DFT results

Formula, Symmetry, Case, Functional, Remark, Result
zircon-type ZrSiO4, -, "F_O–V_O pair, charge 0, spin 1/2, about Cs symmetry, nucleus: F with 2 Zr at 2.09 to 2.28 Å and 1 Si at 2.33 Å, part of the defect, 2.33 Å from the atom with the most spin", DFT-HSE06, this charge is never the stable one, integrated spin magnetization in the atom's Voronoi volume 0.056 electrons; N_s↑ − N_s↓ in the atom's PAW sphere 0.004 electrons; p contribution to the site's PAW-sphere spin magnetisation 0.018 electrons
reaction IrCp(CO)2* → Ir(CO)2* + (Cp)* on Ir(111) precovered with 5.6 NH per nm², -, 1.61 nm² cell, rev-vdW-DF2, "this method missed its lab check on clean surfaces' barriers; the layer rearranges into a lower form than its reference; the layer has a lower arrangement that the search missed; the barrier may be too high, as the path starts above the reactants' lowest state; counts from the reactant's rearranged layer; the top may be too high, as its layer is in a higher form than the reactant's; the search may have missed a lower arrangement of the layer; no saddle was found on the path", "activation energy along the proposed path, from the adsorbed reactant 2.62 eV"
rutile SnO2, P42/mnm, "Sb on Sn's site next to Zn on Sn's site, charge +1, spin 1, about C1 symmetry, nucleus: Sn with 6 O at 2.00 to 2.16 Å, 2.16 Å from the atom with the most spin, mean of 2 alike", DFT-HSE06, the isotropic part lacks core polarization, Fermi contact term of the ¹¹⁹Sn hyperfine interaction 66.5 MHz; A_dip(¹¹⁹Sn) (A∥ = A_iso + 2A_dip) 3.15 MHz
cubic scandium oxide, Ia-3, "N_O–N_O pair, charge +2, C2 symmetry, local vibrational mode: the only one, mainly a stretch of N-N", PBEsol at r2SCAN's lattice, "its lab check passed, but had no case like this", vibrational frequency in the harmonic approximation 1455 cm-1
SiHCl2–H bond-breaking step SiH2Cl2* → SiHCl2* + H* on Si-terminated NbSi2(10-12) with 7.8 CH3 nm⁻² preadsorbed, -, 1.53 nm² cell, RPBE//rev-vdW-DF2, "the surface itself rearranges; it may split as it lands; the layer rearranges into a higher form than its reference, and a lower one may exist; may include a further rebuilding of the surface; the barrier may be far too high, as the top wasn't joined to the reactant; no saddle, as the path falls straight to the products; the reactant is unbound in this method, so this means little", "activation energy along the proposed path, from the adsorbed reactant 1.83 eV"
ZrB2, P6/mmm, "Cr migration by the vacancy mechanism, on Zr's site, paired with a vacancy of Zr", DFT-r2SCAN, this method missed its lab check; may not be converged with the cell's size, E_a for diffusion at constant c_v 5.00 eV
Pca2_1 Hf0.5Zr0.5O2 (111) slab in vacuum (6 cation layers), -, "polar axis c, Hf and Zr in alternate planes, with 1 × (OH⁻ added on the positive face and H⁺ added on the negative face), doped with 1 Sr for Hf and 1 O vacancy per 45 Å² cell, dopants in the middle layers", PBEsol on r2SCAN+rVV10 geometries, not checked against measurements; the doped film is only metastable; includes a rearrangement of a face; sensitive to the arrangement of H; its sign can depend on which middle layer the dopants took, "vacuum-level step change ΔΔE_vac (doped minus undoped, positive minus negative side of the polarisation) 0.99 eV"
β-Si3N4(0001) functionalized with 6.0 NH2 and 6.0 NH per square nanometer, -, "reaction N-H* + Al(NMe2)3 → N-Al(NMe2)2* + HNMe2 (first ligand exchange), 1.50 nm² cell", RPBE//r2SCAN+rVV10, not checked against measurements, "reactant adsorption energy (negative if bound) 0.26 eV; ΔE_rxn (separated reactants → separated products) 0.22 eV; reaction energy ΔE at the best site sampled, with reactants and products at infinite separation 0.05 eV; net energy change for adsorption plus surface reaction, starting from separated reactants and excluding product desorption -0.18 eV; ΔE for desorption of the volatile product 0.40 eV"